1. Pnma GeSe(001) on I-42m Cu2ZnGeS4(001): r²SCAN+rVV10 W_sep 0.420 J m-2, smallest cross-interface atomic separation 2.39 angstrom, dipole potential step across the interface -0.270 eV
2. YRh₂(110)/CuBS₂(101) junction: r²SCAN+rVV10 (remark: this method failed a lab check: work of separation) W_sep 2.33 J m-2
3. Sr(101̄0)/cubic CdS(111)A junction: r²SCAN+rVV10 (remark: this method failed a lab check: work of separation) W_sep 1.92 J m-2
4. Al(111)/hexagonal La(0001) junction: r²SCAN+rVV10 W_sep 2.03 J m-2, smallest cross-interface atomic separation 2.93 angstrom, V_CPD 0.753 eV
5. I-4 Cu2ZnSnSe4(100) on I-42d ZnGeAs2(100): r²SCAN+rVV10 W_sep 1.70 J m-2, smallest cross-interface atomic separation 2.33 angstrom, dipole potential step across the interface 0.0415 eV
6. P4/nmm Bi2OS2(001) on I-4 Cu2ZnSnS4(100): r²SCAN+rVV10 W_sep 0.345 J m-2
7. RbYS₂(101̄4)/TiCoSb(110) junction: r²SCAN+rVV10 W_sep 0.837 J m-2, smallest cross-interface atomic separation 2.42 angstrom, dipole potential step across the interface -1.37 eV
8. LaMg₂(110)/K(110) junction: r²SCAN+rVV10 W_sep 0.719 J m-2, smallest cross-interface atomic separation 3.62 angstrom, V_CPD 1.25 eV